Simulation summary

* manganese–thallium neutral-atom pair in isolation, lowest electronic state found, positive when Tl carries the partial positive charge: scalar-relativistic r²SCAN dipole moment (2.2 Å apart) -0.41 D, dipole moment (2.4 Å apart) -0.67 D, dipole moment (2.6 Å apart) -0.74 D
* carbon–chlorine neutral-atom pair in isolation, lowest electronic state found, positive when Cl carries the partial positive charge: scalar-relativistic r²SCAN dipole moment (0.1 Å apart) 3.34 D, dipole moment (0.125 Å apart) 3.26 D, dipole moment (0.15 Å apart) 3.16 D, dipole moment (0.2 Å apart) 3.07 D, dipole moment (0.25 Å apart) -4.26 D, dipole moment (0.3 Å apart) -4.20 D